Computed values

reaction Al(CH3)3(g) + Si2H6(g) → Al(SiH3)(CH3)2(g) + SiH3CH3(g) | r²SCAN-D4//ωB97X-D3(BJ) (remark: not checked against measurements) | activation enthalpy at 298 K (from separated reactants, singlet path) 109.5 kJ/mol
Ca1 P2 Pd2 (I4/mmm) | PBEsol + Boltzmann transport (remark: the same calculation in r2SCAN missed its lab check) | phonon-limited resistivity at 373 K (along a) 34.5 μΩ cm | phonon-limited resistivity at 373 K (along c) 13.6 μΩ cm | phonon-limited resistivity at 373 K (averaged over directions) 22.8 μΩ cm
elemental silicon-I, Au at a substitutional site, charge 0, spin 1/2, about C1 symmetry, nucleus: Si with 3 Si at 2.30 to 2.36 Å and 1 Au at 2.38 Å, 3.95 Å from the atom with the most spin | r²SCAN on HSE06 geometries (remark: not the lowest state that a search found; the ground state is unsure; rough, as it's sensitive to the k-mesh; the isotropic part lacks core polarization) | isotropic ²⁹Si hyperfine coupling a -17.2 MHz | axial ²⁹Si hyperfine coupling b (A∥ = a + 2b) -6.77 MHz
Y,Ce-codoped m-HfO2 (P21/c), 12.5% Y and 6.25% Ce per cation site, compensating V_O on 3.12% of O sites, σ = 0, single SQS configuration, Hf26Y4Ce2O62 | DFT-PBEsol (remark: not checked against measurements) | mean optical permittivity 4.94
amorphous SiO2 surface with an OH density of 4.1 nm⁻², reaction [C8H11O2Si]* + Mo(CO)6 → [C8H11O2Si]Mo(CO)5* + CO at a full inhibitor layer of trimethoxy(phenyl)silane (bound by SiPh(OMe)3 + H* → SiC8H11O2* + CH4O; 2.1 per nm²), supercell area 1.45 nm², p_gas = 10 Pa | transition-state theory on optB88-vdW//r²SCAN+rVV10 (remark: not checked against measurements; one patch of a glass that a learned potential made; the slab has a lower form; with estimated vibrations) | log10 of the net rate per site in s⁻¹, ignoring competing reactions (150 °C) -5.2 | log10 of the net rate per site in s⁻¹, ignoring competing reactions (250 °C) -4.1 | log10 of the net rate per site in s⁻¹, ignoring competing reactions (350 °C) -3.4
gas-phase reaction HfCl4 + cyclo[OSiH2OSiH2OSiH2OSiH2] → Hf(OSiH2OSiH2OSiH2OSiH2Cl)Cl3, second reactant: a molecular model of a siloxane ring of four Si; surface modeled: silica | transition-state theory with Eckart tunneling on r²SCAN-D4//ωB97X-D3(BJ) (remark: not checked against measurements; another of the model's groups binds in the highest saddle, which may lie too low) | log10 of the rate constant in cm³ molecule⁻¹ s⁻¹ (100 °C, high-pressure limit) -21.9 | log10 of the rate constant in cm³ molecule⁻¹ s⁻¹ (200 °C, high-pressure limit) -20.5 | log10 of the rate constant in cm³ molecule⁻¹ s⁻¹ (300 °C, high-pressure limit) -19.6 | log10 of the rate constant in cm³ molecule⁻¹ s⁻¹ (400 °C, high-pressure limit) -19.0
bare (0001) face of cobalt, HfCl4 adsorbed on a full inhibitor layer of aniline (bound by aniline → C6H6N* + ½ H2; 2.0 per nm²), A = 1.47 nm² per cell | optB88-vdW//r²SCAN+rVV10 (remark: not checked against measurements; the inhibitors move aside, over an unknown barrier) | molecular adsorption energy (negative if bound) -1.94 eV
aqueous cleavage of the Si-O bond of Si(OSi(OH)3)(OH)2-OSi(OH)3 (a cluster model of SiO2) by HF with H3O⁺, 3 more waters included explicitly, 1 mol dm⁻³ etchant with its components already associated, proceeds associatively, not by the lowest path found | ωB97M-V/SMD//B3LYP-D4 (remark: this method missed its lab check) | Gibbs energy barrier at 25 °C (largest rise from the reactants or any minimum reached first) 56.3 kJ/mol
near-interface V_O, monoclinic HfO2(001) on amorphous SiO2, interface 1, 5.9 Å deep in monoclinic HfO2, 3 bonds to Hf | hybrid DFT (HSE06) (remark: one site in one model) | net spin moment (charge state +2) 0.00 μB | shortest distance across the vacancy, Hf-Hf (charge state +2) 3.60 Å
Co(CO)3(NO) on Co/Si-terminated CoSi(100) with 6.8 preadsorbed Cl atoms/nm², in-plane cell area 1.17 nm² | RPBE//rev-vdW-DF2 (remark: the same calculation in rev-vdW-DF2 missed its lab check on clean surfaces; the surface itself rearranges; a bond is so stretched that an adsorbate may be little more than its pieces; the layer rearranges into a higher form than its reference, and a lower one may exist) | adsorption energy (negative if bound) 1.41 eV
rearranged clean β-Ga2O3(010) following O → 2 Cl substitution at 7.3 sites/nm², reaction O(surface) + 2 HCl(g) → 2 Cl(surface) + H2O(g), surface area of 1.37 nm² per cell | rev-vdW-DF2//r²SCAN+rVV10 (remark: not checked against measurements; a rebuilt layer, which a real surface needn't reach) | mean reaction energy (from zero up to this coverage) -1.38 eV | mean reaction energy (from 5.1 per nm² up to this coverage) -0.57 eV
β-trisilicon tetranitride (P63/m), H substituting for N, N 2c site on the threefold axis, +2 charge state | DFT (r2SCAN) | displacement of H from the lattice site 0.32 Å
wurtzite-type AlN with boron substituted on 16.7% and lutetium on 16.7% of the cation sites, σ = 0, single SQS configuration, Al32B8Lu8N48 | r²SCAN+rVV10 | effective coordination number of Al 3.9 | mean bond length of Al 1.899 Å | effective coordination number of B 3.3 | mean bond length of B 1.553 Å | effective coordination number of Lu 4.1 | mean bond length of Lu 2.151 Å
one Mo atom adsorbed on 2% biaxially tensile-strained free-standing pristine monolayer 1H-WSe2 | rev-vdW-DF2 on r²SCAN+rVV10 geometries (remark: the same calculation in r2SCAN+rVV10 missed its lab check; the top is a crossing of two electronic states) | energy relative to the free atom (at the transition state for passing through) -0.68 eV
Si-Si scission by H2O(l) (Si model cluster: Si(SiH3)2(OH)-SiH3), alternative direct route with no adduct rather than the lowest route found, in neat water with 3 additional explicit waters | DLPNO-CCSD(T)/CBS//B3LYP-D4 plus ωB97M-V/SMD solvation (remark: this method missed its lab check) | Gibbs energy barrier at 25 °C (largest rise from the reactants or any minimum reached first) 122.9 kJ/mol
the reaction CH2CH* → CH2C* + H* on Mo(321) | harmonic transition-state theory on RPBE//rev-vdW-DF2 | log10 of the forward rate constant in s⁻¹ (200 °C) 10.0 | log10 of the forward rate constant in s⁻¹ (300 °C) 10.6 | log10 of the forward rate constant in s⁻¹ (400 °C) 11.0 | log10 of the backward rate constant in s⁻¹ (300 °C, per site at unit coverages) 4.7